First-principles data

[HSE] Ag2W2O7 [P-1]: computed smallest valence-to-conduction band separation at the same k-point = 3.77 eV, mass density = 7.05 g/cm^3, decomposition energy ΔEd (compound minus competing phases) = -12 meV/atom
[HSE] SrBi2Te4 [#166]: computed smallest valence-to-conduction band separation at the same k-point = 1.12 eV